{"formula": "In6Ga", "sg": "#12", "case": "Mg_{In} defect (next to 2 Ga and 10 In), on 1 of 24 sublattice sites", "xc": "OFR2", "average DOS within approximately ±0.4 eV of the Fermi level [states/eV per atom]": 0.395}
{"formula": "ScCo4Au", "sg": "#216", "xc": "SevenNet-0 (machine-learned potential)", "V/N [Å³ per atom]": 13.5}